According to PBE0-D3(BJ)//ωB97X-D3(BJ), the gas-phase dissociative ionization e⁻ + SO(OH)2 → SO(OH)⁺ + OH + 2 e⁻ (parent molecule: sulfurous acid) (remark: not checked against measurements) has a 0 K thermochemical limit for the reaction of 11.96 eV.
According to r2SCAN-D4//ωB97X-D3(BJ), the gas-phase dissociative ionization e⁻ + CuCp(PF3) → Cu(PF3) + Cp⁺ + 2 e⁻ (remark: not checked against measurements) has a 0 K thermochemical limit for the reaction of 12.12 eV.